DFT results

We ran hybrid DFT (HSE06) on the (100) surface of KBH4 in P42/nmc (4.6 Å film) and found that its valence band maximum below the vacuum level is 7.59 eV.
We ran DFT (PBEsol) on the (010) face of ZnSe (zinc selenide) in Pmmn (18.4 Å thick film) and found that its valence band maximum below the vacuum level is 5.57 eV. As measured, ZnSe (F-43m) has an ionisation energy of 6.82 eV (vacuum-cleaved surface).